## Ca1 Cu2 Ga3 (No. 191), neutral Cu vacancy (V_{Cu}), 36-atom host supercell, chemical potentials taken from the elemental phases
PET-OMat-S (machine-learned potential) results
E_form: 0.4 eV

## As3 In6 P2 Sb1 (No. 25), neutral In vacancy (V_{In}) (site 4 of 4), 24-atom host supercell, chemical potentials taken from the elemental phases
r2SCAN+D3(BJ) results
remark: doubtful
E_form: 3.0 eV

## SrCu2Al3 (Cmcm), neutral Cu vacancy, 24-atom cell, from the pure elements
MACE-MPA-0 (machine-learned potential) results
E_form: 1.3 eV

## ordered Mg1.5Cd0.5SnO4 (No. 12), neutral Mg vacancy (V_{Mg}) (4-fold site), 28-atom host supercell, chemical potentials taken from the elemental phases
PBEsol results
remark: doubtful
E_form: 8.1 eV

## Al2 Ru1 Sc3 (No. 123), neutral antisite Sc on the Ru sublattice (Sc_{Ru}), 24-atom host supercell, chemical potentials taken from the elemental phases
r2SCAN+SOC results
E_form: 2.4 eV

## Pb5 Se7 Sn2 (No. 2), neutral Se vacancy (V_{Se}) (next to 5 Pb and 1 Sn), 28-atom host supercell, chemical potentials taken from the elemental phases
PBEsol results
E_form: 2.2 eV

## Sr3Ru4Sn4 (I-42m), neutral Ru vacancy, 33-atom cell, from the pure elements
r2SCAN+SOC results
remark: doubtful: it includes the strain energy of another functional's geometry
E_form: 0.8 eV

## Ag1 Ga1 Se3 Zn1 (No. 8), neutral antisite Se on the Ag sublattice (Se_{Ag}), 36-atom host supercell, chemical potentials taken from the elemental phases
PBEsol results
E_form: 1.6 eV

## C1 N1 Ti6 (No. 163), neutral antisite N on the C sublattice (N_{C}), 48-atom host supercell, chemical potentials taken from the elemental phases
optPBE-vdW results
remark: doubtful: it includes the strain energy of another functional's geometry
E_form: -2.3 eV

## ordered In0.5Ga0.25Al0.25P (No. 156), neutral interstitial Al (Al_{i}), 32-atom host supercell, chemical potentials taken from the elemental phases
PBEsol results
E_form: 2.1 eV

## Ca3 Cr1 N3 (No. 63), neutral N vacancy (V_{N}) (site 2 of 2), 28-atom host supercell, chemical potentials taken from the elemental phases
HSE06 results
remark: doubtful: it includes the strain energy of another functional's geometry
E_form: 3.1 eV

## Ag6 Ca5 Sr1 (No. 10), neutral antisite Sr on the Ca sublattice (Sr_{Ca}) (site 2 of 3), 24-atom host supercell, chemical potentials taken from the elemental phases
HSE06 results
remark: doubtful: it includes the strain energy of another functional's geometry
E_form: 0.2 eV